{"compound": "triclinic C28H20Cl6FeN4", "space_group": "P-1, triclinic", "method": "r²SCAN+rVV10", "cell volume per atom [Å3/atom]": 11.2}
{"compound": "Cu6CmO8Cl", "space_group": "Fm-3m", "method": "r²SCAN", "cell volume per atom [Å3/atom]": 12.4}
{"compound": "RbRhAs2O7", "space_group": "P-1", "method": "r²SCAN", "cell volume per atom [Å3/atom]": 14.5}
{"compound": "tetragonal MgNbPd6", "space_group": "P4/mmm, tetragonal", "method": "r²SCAN", "cell volume per atom [Å3/atom]": 15.2}
{"compound": "tetragonal Cs2KCu2F7", "space_group": "I4/mmm, tetragonal", "method": "r²SCAN+U", "cell volume per atom [Å3/atom]": 16.4}
{"compound": "monoclinic Rb6Si2OS6", "space_group": "P21/c, monoclinic", "method": "r²SCAN+rVV10", "cell volume per atom [Å3/atom]": 28.4}
{"compound": "KPaS3", "space_group": "R-3", "method": "r²SCAN+rVV10", "cell volume per atom [Å3/atom]": 29.6}
{"compound": "tetragonal Cu4NiSe4", "space_group": "I-42m, tetragonal", "method": "r²SCAN", "cell volume per atom [Å3/atom]": 18.7}